Ge2BiSbTe5 in Cm by DFT (r2SCAN) → formation enthalpy -0.07 eV per atom